Benchmark for Au2HfAl (Fm-3m)

Lattice constant a: calculated: r2SCAN+D4 6.556 Å; DFT-LDA 6.488 Å; GGA-PBEsol 6.532 Å; BEEF-vdW 6.645 Å; optB88-vdW 6.611 Å; GGA-PBE 6.617 Å; r2SCAN+rVV10 6.55 Å; r2SCAN-L 6.602 Å; rev-vdW-DF2 6.58 Å; PBE0 6.581 Å; HSE 6.566 Å; revPBE 6.656 Å; r²SCAN 6.572 Å; PBE+D3 6.55 Å | expt.: 6.55 Å (Cu2AlMn type, from two-phase alloy of this nominal composition, X-ray powder diffraction)